DFT results

## Ga2PAs (Pmn21), -1% biaxial strain in the (001) plane
PBEsol results
lowest optical-branch frequency at the BZ center (negative for an imaginary mode): 68.66 cm-1

## Co3Fe4Ni (Cmmm), -1.5% biaxial strain in the (001) plane, other dimensions held
PBEsol results
magnetization M: 2.1 Bohr magnetons per atom

## CHfN5V5 (P3m1)
PW91 results
density of electronic states g(E) within roughly 0.4 eV on either side of the Fermi level: 0.670 states/eV per atom

## ScInN2 (Imma)
SevenNet-l3i5+D3(BJ) (machine-learned potential) results
mean atomic volume: 12 Å³/atom

## AsGaIn2Sb2 (C2), C2 order with 56% unlike pairs
TPSS results
density of electronic states g(E) within roughly 0.4 eV on either side of the Fermi level: 0.497 states/eV per atom

## O3SnZn (R32), +1% biaxial strain in the (0001) plane
PBEsol results
elastic strain energy: 2.117 meV/atom
⟨σ_∥⟩ (tension positive): 3.191 GPa

## ordered AlP0.5As0.5 (R3m), +3% biaxial strain in the (0001) plane
PBEsol results
(0001) out-of-plane strain: -1.557 %

## alpha-BeI2
MACE-MPA-0+D3(BJ) (machine-learned potential) results
lowest optical-branch frequency at the BZ center (negative for an imaginary mode): 48.98 cm-1

## AsGaIn3N3 (P3m1)
PET-OMAD-S (machine-learned potential) results
formation energy from the elements: 0.1 eV/atom

## NbRe2Zr (C2/m)
PBEsol results
formation energy from the elements: -0.1 eV/atom

## MoTe4Zr (P-6m2), +3% biaxial strain in the (0001) plane
LDA results
elastic strain energy: 16.34 meV/atom
⟨σ_∥⟩ (tension positive): 3.341 GPa

## HfTiV2O8 (P2)
HSE03 results
magnetization M: 0.2 Bohr magnetons per atom

## MoO9W2 (Cmmm)
MACE-MPA-0 (machine-learned potential) results
modulus of rigidity (Hill average): 94.67 GPa
modulus of elasticity (Hill average): 236.9 GPa

## 1T-NiTe2 (P-3m1), -1.5% biaxial strain in the (10-10) plane
PBE+D3(BJ) results
lowest optical-branch frequency at the BZ center (negative for an imaginary mode): 82.60 cm-1

## Co5CuPt2 (P3m1), +1% biaxial strain in the (0001) plane
PBEsol results
magnetization M: 1.1 Bohr magnetons per atom

## ordered In0.2Ga0.4Al0.4Sb (R3m)
PET-MAD-S 1.6 (machine-learned potential) results
remark: without LO-TO splitting
maximum zone-center phonon frequency (no LO-TO splitting): 320 cm-1

## spinel CoO4Rh2, +1% biaxial strain in the (001) plane
r²SCAN results
magnetization M: 0.0 Bohr magnetons per atom

## F16Mg3NiSr4 (Cm)
PBE+U results
unit-cell parameter a: 18.57 Å
lattice parameter b: 3.988 Å
cell parameter along the c axis: 11.38 Å
β angle of the conventional unit cell: 127.6 °

## Ba2BiTaO6 (Pmm2), +3% biaxial strain in the (001) plane
PET-OMAD-S (machine-learned potential) results
mean atomic volume: 17 Å³/atom

## ordered Ga0.75Al0.25As (Amm2)
PBEsol results
remark: without LO-TO splitting
maximum zone-center phonon frequency (no LO-TO splitting): 361 cm-1

## Cs2F6Ti (P-3m1), +1.5% biaxial strain in the (0001) plane, other dimensions held
PBE0 results
calculated minimum direct band gap: 7.950 eV

## ordered Mg0.25Zn0.75Se (P3m1), +4.5% biaxial strain in the (0001) plane
PET-OMAD-S (machine-learned potential) results
elastic strain energy: 29.83 meV/atom
⟨σ_∥⟩ (tension positive): 4.287 GPa

## Cu5O4Tl3 (C2)
r²SCAN results
average Tl-site bond length (first coordination sphere): 2.705 Å

## Si5GeN8 (Pm), -0.8% biaxial strain in the (100) plane
GFN1-xTB (tight binding) results
calculated E_g: 4.0 eV

## ZrNiCu (P-62m)
SevenNet-0 (machine-learned potential) results
remark: doubtful: it relaxed to a cell whose proportions differ from the given one's by over 8%
C44: 41.07 GPa
Hill-averaged Poisson ratio: 0.412
isotropic aggregate V_P: 4.819 km/s
aggregate shear-wave velocity V_S: 1.861 km/s
elastic Debye temperature θ_D: 254.2 K

## Fe3Pt3PdNi5 (Pm), +0.5% uniaxial strain along [100]
r²SCAN results
density of electronic states g(E) within roughly 0.4 eV on either side of the Fermi level: 0.645 states/eV per atom
spin polarization P close to the Fermi level: -54.06 %
maximum spin magnetic moment on a single atom: 3.380 μB

## In2Se2Te2Zn (C2)
SevenNet-l3i5 (machine-learned potential) results
modulus of rigidity (Hill average): 14.02 GPa
modulus of elasticity (Hill average): 35.57 GPa
Hill-averaged Poisson ratio: 0.269
isotropic aggregate V_P: 2.904 km/s
aggregate shear-wave velocity V_S: 1.633 km/s
elastic Debye temperature θ_D: 170.5 K

## diamond (C), -3% uniaxial strain along [001], other dimensions held
vdW-DF-cx results
lowest optical-branch frequency at the BZ center (negative for an imaginary mode): 1342 cm-1

## VNbO5 (Pm), -0.8% biaxial strain in the (001) plane
PBEsol results
electron effective mass m*: 0.98 mₑ

## ζ-Nb2O5, -0.5% uniaxial strain along [100]
PBEsol results
electron effective mass m*: 1.23 mₑ
experimental value: Nb2O5 (α): electron mass = 4 m_e (oxygen-deficient, n-type, Seebeck effect)

## gamma-P3N5 (Imm2), at 6 GPa
HSE06@PBE results
calculated E_g: 4.2 eV
experimental value: P3N5 (amorphous): optical gap = 5.1 eV (film, approximate value)

## ordered HgSe0.5S0.5 (P-4m2)
PBEsol results
bulk modulus: 55 GPa